Computed values

HISS+SOC predicts that cubic Al4 Ba1 Sr1 (space group #216) has a density of states within about 0.4 eV of the Fermi level of 0.415 states/eV per atom. r²SCAN+SOC gives a neutral Ir-site vacancy (VIr) in orthorhombic Ir1 Ni3 Si2 (space group #26) (24-atom cell, from the pure elements) (remark: doubtful: it includes the strain energy of another functional's geometry) a formation energy of 1.3 eV. DFT (LDA) gives Ta substituting for Nb (TaNb) in cubic Cl6 Nb1 Rb2 (space group #225) (1 in 4) a density of states within about 0.4 eV of the Fermi level of 0.771 states/eV per atom. SevenNet-l3i5 (machine-learned potential) gives a (11-20)-oriented surface of hexagonal Sn3 Sr1 Ti1 (space group #194) (10.4 Å film) a surface energy of 0.7 J/m².